{"compound": "bare Co(0001)", "system": "surface Co atom (bonded to H and 9 Co; level with the adsorbate-free surface's top heavy atom; one of 6 alike) beside reacted GeH4 (split into GeH (on Co) and 3 × H (on Co)), coverage 1.19 per nm²", "method": "r2SCAN+rVV10", "remark": "other products may be lower", "Co-H bond distance [Å]": 1.76, "shortest Co–Co bond length [Å]": 2.40, "Co-Co bond length (max) [Å]": 2.48}